ordered TiPtS1.5Se2.5 in Pm, No. 6 / TM / density of states within about 0.4 eV of the Fermi energy 0.237 states/eV per atom
HfZr2Pd4As4 in Pm, No. 6, +0.75% uniaxial strain parallel to [001] / mBEEF (remark: doubtful: the average over energy may be far from the value at the Fermi level itself, and can even change the other way) / density of states within about 0.4 eV of the Fermi energy 0.208 states/eV per atom
Pd9AuSn2 in P4/mmm, No. 123 / BLYP / density of states within about 0.4 eV of the Fermi energy 0.739 states/eV per atom
ScTiRu6B in P4/nmm / TM / density of states within about 0.4 eV of the Fermi energy 1.172 states/eV per atom
C10H4Bi2S2 in P21/c, No. 14, biaxially strained by +1% in the (001) plane / rVV10 / density of states within about 0.4 eV of the Fermi energy 0.111 states/eV per atom / total energy per atom referenced to zero strain 0.563 meV atom⁻¹ / avg. in-plane stress (+ = tension) 0.624 GPa
Bi2Ta2O7 in Fd-3m, No. 227 / r2SCAN meta-GGA / density of states within about 0.4 eV of the Fermi energy 0.534 states/eV per atom
Co6Pt2SiGe3 in P3m1 / DFT-LDA / density of states within about 0.4 eV of the Fermi energy 0.939 states/eV per atom / largest atomic spin magnetic moment 0.002 μB
TaNi3Ge2 in P63/mmc, No. 194 / TPSS / density of states within about 0.4 eV of the Fermi energy 0.568 states/eV per atom